First-principles data

Task: estimate the HSE06 result for the point defect Zr_Y in MgYRh [P31m, #157] (site fraction 1/9) (remark: doubtful: it includes the strain energy of another functional's geometry).
Answer: energy of substitution 0.62 eV

Q: What does LDA give for vanadium incorporated on the silicon sublattice in orthorhombic silicon(IV) sulfide [Ibam, #72] (site fraction 1/12)?
A: The total spin magnetic moment of the cell is 1 μ_B and the largest on-site spin moment is 1.111 μ_B.

Q: What does HSE06 give for the (10-10) face of Cd2ZnSe3 [P31m, #157] (18.8 Å thick film)?
A: The conduction band minimum below the vacuum level is 4.16 eV.

Task: estimate the r2SCAN result for the (10-10) face of PbSnS2 [P-3m1, #164] (4.7 Å thick film).
Answer: conduction band minimum below the vacuum level 3.90 eV

Task: estimate the r2SCAN result for the point defect Co_Cu in CuInTe2 (copper indium ditelluride) [I-42d, #122] (site fraction 1/8) (remark: doubtful: the k-mesh, or the interpolation on it, may be too coarse).
Answer: unit-cell parameter a 6.278 Å and cell length c 12.39 Å

Q: What does r2SCAN give for Hf3Zr3CN3 [P1, #1]?
A: The electronic DOS in a window of about ±0.4 eV centered on the Fermi energy is 0.511 states/eV per atom.

Task: estimate the revTPSS result for the point defect Sb_As in ordered ZnSiP1.5As0.5 [C2, #5] (site fraction 1/4).
Answer: calculated largest energy gap near the Fermi level 1.100 eV and calculated HOMO-LUMO energy gap ΔE_HL 1.100 eV

Q: What does r2SCAN+rVV10 give for the (001) face of pyrite-type plumbic oxide [Pa-3, #205] (5.4 Å thick film)?
A: The E_surf is 1.29 J m-2.